Simulation summary

## MnZnTi2O6 in R3, V_O⁰ (site 2 of 2), 40-atom cell, from the pure elements
r2SCAN results
formation energy E_f: 5.84 eV

## (1 1 0) Sc4PdAg3 surface in P4/mmm, 11.8 Å film
r2SCAN results
remark: doubtful: the k-mesh, or the interpolation on it, may be too coarse
DOS within ~0.2 eV of E_F: 0.813 states/eV per atom